crystal & symmetry & case & functional & remark & result \\
\hline
Cs$_{4}$SnO$_{4}$ & C2/m, #12 & - & LDA & doubtful & hole eff. mass (directional harmonic avg.) 3.522 m0 \\
B$_{4}$P$_{3}$As & P3m1, #156 & - & PBEsol+D3(BJ) & - & hole eff. mass (directional harmonic avg.) 0.332 m0 \\
Sr$_{2}$SnGeO$_{6}$ & C2/m, #12 & - & PBEsol & doubtful & hole eff. mass (directional harmonic avg.) 1.444 m0 \\
Ga4AlAs3Sb2 & Imm2 & - & LAK & - & hole eff. mass (directional harmonic avg.) 0.148 m0 \\
C4H10Se & P1 & - & r²SCAN+D3(BJ) & - & hole eff. mass (directional harmonic avg.) 3.878 m0 \\
CsNaBi$_{2}$Ti$_{4}$O$_{12}$ & Amm2, #38 & under biaxial strain of -1.5% in the (001) plane & PBEsol & doubtful & hole eff. mass (directional harmonic avg.) 1.459 m0 \\
keatite (SiO$_{2}$) & - & [110] axis strained by -4.5%, remaining dimensions unchanged & PBEsol & doubtful & hole eff. mass (directional harmonic avg.) 3.639 m0; energy relative to the unstrained structure 13.88 meV/atom \\
ordered RbTe0.5Se0.5S2 & P1 & - & PBEsol & doubtful & hole eff. mass (directional harmonic avg.) 1.254 m0 \\
Mg2C & Fm-3m & -1.5% biaxial strain in the (001) plane & TASK & - & hole eff. mass (directional harmonic avg.) 0.703 m0 \\
Zr$_{3}$Pt$_{2}$NiSi$_{3}$ & P3m1, #156 & - & TASK & - & hole eff. mass (directional harmonic avg.) 0.685 m0 \\
NiPtO$_{4}$ & P-3m1, #164 & [0001] axis strained uniaxially by -1% & r²SCAN+rVV10 & - & hole eff. mass (directional harmonic avg.) 2.473 m0; energy relative to the unstrained structure 0.152 meV/atom; axial stress under uniaxial loading (tensile positive) -0.454 GPa \\
rhombohedral BiAlO$_{3}$ & - & +2% (10-10) biaxial strain, out-of-plane dimension fixed & PBEsol & doubtful & hole eff. mass (directional harmonic avg.) 2.085 m0 \\
LiAg$_{2}$Cl$_{3}$ & Cmcm, #63 & - & MN15-L & - & hole eff. mass (directional harmonic avg.) 0.759 m0; median optical transition energy 9.302 eV \\
tetragonal SrHfO$_{3}$ & I4/mcm, #140 & [110] axis strained uniaxially by +1.5% & GLLB-SC & doubtful & hole eff. mass (directional harmonic avg.) 2.361 m0 \\
CaAgTeF & P4/nmm, #129 & [001] axis strained uniaxially by -0.5% & AM05 & doubtful & hole eff. mass (directional harmonic avg.) 0.423 m0 \\
SiCl$_{4}$ & I-43m, #217 & under 2 GPa & r²SCAN+D4 & - & hole eff. mass (directional harmonic avg.) 1.506 m0 \\
BeCd$_{2}$SeTe$_{2}$ & Imm2, #44 & - & mBJ & doubtful & hole eff. mass (directional harmonic avg.) 0.708 m0 \\
InAl$_{5}$As$_{3}$P$_{3}$ & P3m1, #156 & [11-20] axis strained by -2.25%, remaining dimensions unchanged & PBEsol & doubtful: the gap is so narrow that the bands may be inverted & hole eff. mass (directional harmonic avg.) 0.280 m0 \\
C4F6 & R-3m & at 6 GPa & HSE06+D3 & doubtful & hole eff. mass (directional harmonic avg.) 4.462 m0 \\
Hg3GeO4 & P1 & +0.75% biaxial strain in the (100) plane & rev-vdW-DF2 & doubtful & hole eff. mass (directional harmonic avg.) 1.150 m0 \\
MgCd2HgS4 & I-42m & +0.8% uniaxial strain along [100] & PBEsol & - & hole eff. mass (directional harmonic avg.) 0.377 m0; median optical transition energy 5.396 eV; energy relative to the unstrained structure 0.115 meV/atom; axial stress under uniaxial loading (tensile positive) 0.218 GPa \\
Ag$_{2}$Bi$_{2}$ZrO$_{4}$Se$_{2}$ & I4/mmm, #139 & under biaxial strain of +0.75% in the (001) plane & mBJ & - & hole eff. mass (directional harmonic avg.) 0.705 m0 \\
Zr2N2O & I4/mmm & +3% biaxial strain in the (100) plane, other dimensions held & PBEsol & doubtful & hole eff. mass (directional harmonic avg.) 0.768 m0 \\
Ga$_{2}$SeTe$_{2}$ & Imm2, #44 & [100] axis strained uniaxially by +2.25% & GLLB-SC & - & hole eff. mass (directional harmonic avg.) 0.359 m0 \\